DFT results

LaCeAu2Sb2Bi2 (Pmm2), 1/1 superlattice by GGA-PBEsol -> magnetic moment per atom 0.04 μ_B/atom
AgSbSe (Pnma) by MS-PBEl (remark: doubtful: it includes the strain energy of another functional's geometry) -> ΔH_f -0.06 eV per atom